{"formula": "W2C", "sg": "P-31m", "case": "Al dissolved, Δμi ≤ 0 and vacancy E_f ≥ 0 as the only bounds on the rich limits, no limits from other compounds", "xc": "optB86b-vdW on r2SCAN geometries", "remark": "the same calculation in r2SCAN missed its lab check", "equilibrium activation energy of diffusion by W vacancies, from its most stable site (W-rich) [eV]": 4.28, "equilibrium activation energy of diffusion by W vacancies, from its most stable site (C-rich) [eV]": 4.21}
{"formula": "WSi2", "sg": "I4/mmm", "case": "Ag dissolved, Δμi ≤ 0 and vacancy E_f ≥ 0 as the only bounds on the rich limits, no limits from other compounds", "xc": "PBEsol on r2SCAN geometries", "remark": "the same calculation in r2SCAN missed its lab check; may not be converged with the cell's size; this route is in doubt", "equilibrium activation energy of diffusion by W vacancies, from its most stable site (W-rich) [eV]": 11.50, "equilibrium activation energy of diffusion by Si vacancies, from its most stable site (W-rich) [eV]": 2.52, "equilibrium activation energy of diffusion by W vacancies, from its most stable site (Si-rich) [eV]": 8.41, "equilibrium activation energy of diffusion by Si vacancies, from its most stable site (Si-rich) [eV]": 3.45}